Calculated properties

crystal; system; method; remark; result
Cl loss from adsorbed SiCl3N(C(CH3)(NCH(CH3)2))(CH(CH3)2) to give SiCl2N(C(CH3)(NCH(CH3)2))(CH(CH3)2)* and Cl* on the Si termination of CoSi2(111); -; harmonic transition-state theory on optB88-vdW//rev-vdW-DF2; "the same calculation in rev-vdW-DF2 missed its lab check on barriers; a lower, chelated state may have been missed"; "log10 of the forward rate constant in s⁻¹ (200 °C) -0.3; log10 of the forward rate constant in s⁻¹ (300 °C) 1.9; log10 of the forward rate constant in s⁻¹ (400 °C) 3.5"
the reaction Me-amd* + O* → CH3NC(CH3)NCH2* + OH* on Rh(111); Me-amd: N,N'-dimethylacetamidinate; harmonic transition-state theory on rev-vdW-DF2; this method missed its lab check on barriers; "log10 of the forward rate constant in s⁻¹ (200 °C, per site at unit coverages) 2.0; log10 of the forward rate constant in s⁻¹ (300 °C, per site at unit coverages) 3.9; log10 of the forward rate constant in s⁻¹ (400 °C, per site at unit coverages) 5.2; log10 of the backward rate constant in s⁻¹ (300 °C, per site at unit coverages) 2.6"
reaction Rh(acac)(CO)2* + H* → Rh(CO)2* + Hacac* on Al/Rh-terminated RhAl(110); Hacac: acetylacetone (enol), acac: acetylacetonate; harmonic transition-state theory on RPBE//rev-vdW-DF2; "the saddle is only one stage's, and another may be higher; DFT didn't follow the whole path"; "log10 of the forward rate constant in s⁻¹ (200 °C, per site at unit coverages) 10.5; log10 of the forward rate constant in s⁻¹ (300 °C, per site at unit coverages) 11.3; log10 of the forward rate constant in s⁻¹ (400 °C, per site at unit coverages) 11.8; log10 of the backward rate constant in s⁻¹ (300 °C, per site at unit coverages) 10.9"
*SiHF2 → *SiHF + *F over Mo(321); -; harmonic transition-state theory on rev-vdW-DF2; this method missed its lab check on barriers; "log10 of the forward rate constant in s⁻¹ (200 °C) 9.8; log10 of the forward rate constant in s⁻¹ (300 °C) 10.4; log10 of the forward rate constant in s⁻¹ (400 °C) 10.8; log10 of the backward rate constant in s⁻¹ (300 °C, per site at unit coverages) 4.1"
reaction Ru(dmpd)2* + O* → Ru(CH3C(CH2)CHC(CH2)CH2)(dmpd)* + OH* on Ru(10-15); dmpd: 2,4-dimethylpentadienyl; harmonic transition-state theory on RPBE//rev-vdW-DF2; a much lower path may exist; "log10 of the forward rate constant in s⁻¹ (200 °C, per site at unit coverages) -10.8; log10 of the forward rate constant in s⁻¹ (300 °C, per site at unit coverages) -6.7; log10 of the forward rate constant in s⁻¹ (400 °C, per site at unit coverages) -3.8; log10 of the backward rate constant in s⁻¹ (300 °C, per site at unit coverages) -17.6"
*NH2N → *NH2 + *N over Ni(111); -; harmonic transition-state theory on rev-vdW-DF2; this method missed its lab check on barriers; "log10 of the forward rate constant in s⁻¹ (200 °C) 3.7; log10 of the forward rate constant in s⁻¹ (300 °C) 5.2; log10 of the forward rate constant in s⁻¹ (400 °C) 6.3; log10 of the backward rate constant in s⁻¹ (300 °C, per site at unit coverages) -1.4"
the reaction CO2* → CO* + O* on Ir(111); -; harmonic transition-state theory on r2SCAN+rVV10//rev-vdW-DF2; the same calculation in rev-vdW-DF2 missed its lab check on barriers; "log10 of the forward rate constant in s⁻¹ (200 °C) 6.6; log10 of the forward rate constant in s⁻¹ (300 °C) 7.3; log10 of the forward rate constant in s⁻¹ (400 °C) 7.8; log10 of the backward rate constant in s⁻¹ (300 °C, per site at unit coverages) 0.3; log10 of the reaction probability per collision from the gas (300 °C) -4.4"
reaction Mo((CH3)3CN)2(N(CH3)2)2* → Mo((CH3)3CN)(N(CH3)2)2* + (CH3)3CN* on Si-terminated Mo3Si(110); -; harmonic transition-state theory on RPBE//rev-vdW-DF2; "the barrier may be far too high, as the path may not begin at the reactant's lowest pose; the reactant is unbound in this method, so this means little"; "log10 of the forward rate constant in s⁻¹ (200 °C) -4.9; log10 of the forward rate constant in s⁻¹ (300 °C) -1.9; log10 of the forward rate constant in s⁻¹ (400 °C) 0.2"
SiH3Cl* dissociation to SiH3* + Cl* on the CoSi(100) surface exposing both Co and Si; -; harmonic transition-state theory on optB88-vdW//rev-vdW-DF2; "the same calculation in rev-vdW-DF2 missed its lab check on barriers; it probably has a faster way to split"; "log10 of the forward rate constant in s⁻¹ (200 °C) 8.8; log10 of the forward rate constant in s⁻¹ (300 °C) 9.5; log10 of the forward rate constant in s⁻¹ (400 °C) 10.0; log10 of the backward rate constant in s⁻¹ (300 °C, per site at unit coverages) 9.8; log10 of the reaction probability per collision from the gas (300 °C) 0.0"
SiCl2I_ads → SiClI_ads + Cl_ads on silicon-terminated NbSi2(10-12); -; harmonic transition-state theory on RPBE//rev-vdW-DF2; -; "log10 of the forward rate constant in s⁻¹ (200 °C) 9.1; log10 of the forward rate constant in s⁻¹ (300 °C) 9.7; log10 of the forward rate constant in s⁻¹ (400 °C) 10.2; log10 of the backward rate constant in s⁻¹ (300 °C, per site at unit coverages) 7.8"
dissociation of adsorbed Sc(CH3C(O)CHC(CH2)O) into adsorbed Sc and adsorbed CH3C(O)CHC(CH2)O on Al/Sc-terminated Al3Sc(111); -; harmonic transition-state theory on optB88-vdW//rev-vdW-DF2; "the same calculation in rev-vdW-DF2 missed its lab check on barriers; the saddle has no imaginary mode on a rigid slab; DFT didn't follow the whole path"; "log10 of the forward rate constant in s⁻¹ (200 °C) -7.8; log10 of the forward rate constant in s⁻¹ (300 °C) -4.3; log10 of the forward rate constant in s⁻¹ (400 °C) -1.8; log10 of the backward rate constant in s⁻¹ (300 °C, per site at unit coverages) 7.2"
reaction Ni(iPr-dad)2* → Ni(CH3CH(CH3)NCHCHNC(CH3)CH3)(iPr-dad)* + H* on Ni/Si-terminated NiSi(111) precovered with 13.0 Si per nm²; 1.54 nm² cell, iPr-dad: 1,4-diisopropyl-1,4-diazabutadiene; harmonic transition-state theory on r2SCAN+rVV10//rev-vdW-DF2; "the same calculation in rev-vdW-DF2 missed its lab check on clean surfaces' barriers; the search may have missed a lower arrangement of the layer"; "log10 of the forward rate constant in s⁻¹ (200 °C) 11.6; log10 of the forward rate constant in s⁻¹ (300 °C) 11.6; log10 of the forward rate constant in s⁻¹ (400 °C) 11.6; log10 of the reaction probability per collision from the gas (300 °C) 0.0"
reaction Cu(P(CH3)3)(Cp)* → Cu(P(CH3)3)* + (Cp)* on Al-terminated θ-CuAl2(001); -; harmonic transition-state theory on optB88-vdW//rev-vdW-DF2; "the same calculation in rev-vdW-DF2 missed its lab check on barriers; the saddle has no imaginary mode on a rigid slab"; "log10 of the forward rate constant in s⁻¹ (200 °C) 12.2; log10 of the forward rate constant in s⁻¹ (300 °C) 12.2; log10 of the forward rate constant in s⁻¹ (400 °C) 12.3; log10 of the backward rate constant in s⁻¹ (300 °C, per site at unit coverages) 5.0; log10 of the reaction probability per collision from the gas (300 °C) 0.0"
surface reaction CH2CHCC* → CHCHCC* + H* on the Si-terminated PtSi(011) surface (axes b < a < c); -; harmonic transition-state theory on optB88-vdW//rev-vdW-DF2; "the same calculation in rev-vdW-DF2 missed its lab check on barriers; the surface itself rearranges"; "log10 of the forward rate constant in s⁻¹ (200 °C) 3.2; log10 of the forward rate constant in s⁻¹ (300 °C) 5.0; log10 of the forward rate constant in s⁻¹ (400 °C) 6.4"
the reaction SiHCH3* → SiCH3* + H* on Ru/Si-terminated CsCl-type RuSi(110); -; harmonic transition-state theory on optB88-vdW//rev-vdW-DF2; the same calculation in rev-vdW-DF2 missed its lab check on barriers; "log10 of the forward rate constant in s⁻¹ (200 °C) 10.3; log10 of the forward rate constant in s⁻¹ (300 °C) 10.9; log10 of the forward rate constant in s⁻¹ (400 °C) 11.4; log10 of the backward rate constant in s⁻¹ (300 °C, per site at unit coverages) 10.2"
the reaction Mo(N(CH3)2)(NH)* → Mo(N(CH3)2)N* + H* on Mo/N-terminated β-Mo2N(001); -; harmonic transition-state theory on RPBE//rev-vdW-DF2; -; "log10 of the forward rate constant in s⁻¹ (200 °C) 1.6; log10 of the forward rate constant in s⁻¹ (300 °C) 3.6; log10 of the forward rate constant in s⁻¹ (400 °C) 5.0; log10 of the backward rate constant in s⁻¹ (300 °C, per site at unit coverages) 3.8"
*BH2Cl → *BHCl + *H over Co(0001); -; harmonic transition-state theory on optB88-vdW//rev-vdW-DF2; the same calculation in rev-vdW-DF2 missed its lab check on barriers; "log10 of the forward rate constant in s⁻¹ (200 °C) 11.4; log10 of the forward rate constant in s⁻¹ (300 °C) 11.8; log10 of the forward rate constant in s⁻¹ (400 °C) 12.1; log10 of the backward rate constant in s⁻¹ (300 °C, per site at unit coverages) 10.1; log10 of the reaction probability per collision from the gas (300 °C) 0.0"
reaction Al(N(CH3)2)* + H* → Al* + HN(CH3)2* on Al-terminated Al3Ta(110); -; harmonic transition-state theory on optB88-vdW//rev-vdW-DF2; "the same calculation in rev-vdW-DF2 missed its lab check on barriers; a lower minimum lies just before the saddle"; "log10 of the forward rate constant in s⁻¹ (200 °C, per site at unit coverages) 3.6; log10 of the forward rate constant in s⁻¹ (300 °C, per site at unit coverages) 5.5; log10 of the forward rate constant in s⁻¹ (400 °C, per site at unit coverages) 6.8"
reaction Al(iPr-amd)* → Al* + iPr-amd* on Al/Co-terminated CoAl(110); iPr-amd: N,N'-diisopropylacetamidinate; harmonic transition-state theory on RPBE//rev-vdW-DF2; "the program warned about an electronic state; DFT didn't follow the whole path"; "log10 of the forward rate constant in s⁻¹ (200 °C) -20.3; log10 of the forward rate constant in s⁻¹ (300 °C) -14.9; log10 of the forward rate constant in s⁻¹ (400 °C) -11.2; log10 of the backward rate constant in s⁻¹ (300 °C, per site at unit coverages) 6.5"
*SiI2CH3 → *SiICH3 + *I over Cu(111); -; harmonic transition-state theory on rev-vdW-DF2; "this method missed its lab check on barriers; the saddle is mainly another motion than the bond's breaking; further bonds break past the saddle"; "log10 of the forward rate constant in s⁻¹ (200 °C) 7.3; log10 of the forward rate constant in s⁻¹ (300 °C) 8.6; log10 of the forward rate constant in s⁻¹ (400 °C) 9.4; log10 of the backward rate constant in s⁻¹ (300 °C, per site at unit coverages) 13.1"
reaction C2H4* → 2 CH2* on Si-terminated hexagonal MoSi2(10-11); -; harmonic transition-state theory on optB88-vdW//rev-vdW-DF2; "the same calculation in rev-vdW-DF2 missed its lab check on barriers; a much lower path may exist"; "log10 of the forward rate constant in s⁻¹ (200 °C) -2.8; log10 of the forward rate constant in s⁻¹ (300 °C) 0.0; log10 of the forward rate constant in s⁻¹ (400 °C) 1.9; log10 of the backward rate constant in s⁻¹ (300 °C, per site at unit coverages) -1.7; log10 of the reaction probability per collision from the gas (300 °C) -5.4"
reaction between surface-bound AlF and H that leaves Al and HF adsorbed on a RuAl(100) surface terminated by aluminum; -; harmonic transition-state theory on r2SCAN+rVV10//rev-vdW-DF2; "the same calculation in rev-vdW-DF2 missed its lab check on barriers; a lower path, on which other bonds change too, may exist; a lower minimum lies just before the saddle"; "log10 of the forward rate constant in s⁻¹ (200 °C, per site at unit coverages) -12.6; log10 of the forward rate constant in s⁻¹ (300 °C, per site at unit coverages) -8.1; log10 of the forward rate constant in s⁻¹ (400 °C, per site at unit coverages) -4.8"
reaction Ti(N(CH3)2)2Cl2* + H* → Ti(N(CH3)2)Cl2* + HN(CH3)2* on Al-terminated γ-TiAl(110); -; harmonic transition-state theory on RPBE//rev-vdW-DF2; -; "log10 of the forward rate constant in s⁻¹ (200 °C, per site at unit coverages) 0.4; log10 of the forward rate constant in s⁻¹ (300 °C, per site at unit coverages) 3.0; log10 of the forward rate constant in s⁻¹ (400 °C, per site at unit coverages) 4.8; log10 of the backward rate constant in s⁻¹ (300 °C, per site at unit coverages) 0.7"
the reaction Al(N(CH3)2)(dmap)* → Al(dmap)* + N(CH3)2* on Al/Ni-terminated NiAl(110); dmap: 1-dimethylamino-2-propoxide; harmonic transition-state theory on RPBE//rev-vdW-DF2; -; "log10 of the forward rate constant in s⁻¹ (200 °C) 2.3; log10 of the forward rate constant in s⁻¹ (300 °C) 4.2; log10 of the forward rate constant in s⁻¹ (400 °C) 5.6; log10 of the backward rate constant in s⁻¹ (300 °C, per site at unit coverages) 8.0"